Simulation summary

r²SCAN+rVV10 gives K2CaMgBi2 (P-4m2) a 3p orbital population per K atom (occupied states) of 6.0, a mean energy of the filled potassium 3p states measured from the valence band edge of -14.45 eV, a 6s orbital population per Bi atom (occupied states) of 1.8, a mean energy of the filled bismuth 6s states measured from the valence band edge of -9.50 eV, a 6p orbital population per Bi atom (occupied states) of 4.8 and a mean energy of the filled bismuth 6p states measured from the valence band edge of -0.84 eV.
r2SCAN gives La₇Rh₅ (C2/m, monoclinic) an interband imaginary permittivity ε″ at 3 eV of 15 and an interband imaginary permittivity ε″ at 5 eV of 7.4.
r2SCAN gives the Mössbauer signal from 119Sn nuclei in U₂Ir₂Sn (P4/mbm, tetragonal) an electric field gradient asymmetry η at the tin nucleus of 0.00.
r²SCAN+rVV10 shifted to the HSE06 gap gives C₁₅H₉BrN₂O₃S (P1̄, triclinic) a refractive index at 589 nm for light polarized at 43° to b of 1.83, a RI at 589 nm (vibration direction 36° from a) of 2.02 and a principal refractive index at 589 nm (axis inclined 30° to c) of 2.27.
r2SCAN predicts that Y₃PtAu₂ (P4/mmm, tetragonal) has a 4d orbital population per Y atom (occupied states) of 2.1, an occupied Y 4d band center relative to the Fermi level of -2.74 eV, a 5d orbital population per Pt atom (occupied states) of 9.0, an occupied Pt 5d band center relative to the Fermi level of -3.40 eV, a 5d orbital population per Au atom (occupied states) of 9.6 and an occupied Au 5d band center relative to the Fermi level of -5.08 eV.
r2SCAN gives TiNi (Pnma, orthorhombic) a formation energy from the elements of -0.40 eV per atom. As measured, TiNi (phase not stated) has a formation enthalpy of -15.9 kcal/mol, or -0.345 eV/atom (298 K).
r²SCAN+rVV10 gives Sr₂ZnBi₂ (Cmc2₁, orthorhombic) a mean Bader atomic volume of strontium of 21.7 Å3, a mean Bader atomic volume of zinc of 20.9 Å3 and a mean Bader atomic volume of bismuth of 51.0 Å3.
r²SCAN+SOC gives 1T-ZrSe2 (P-3m1) a ΔSO of 0.47 eV, a hole-band spin splitting of 0.00 meV, a valence-band spin-splitting coefficient α of 0.00 eV Å, a magnitude of the conduction-band spin splitting of 0.00 meV and a conduction-band spin-splitting coefficient α of 0.00 eV Å.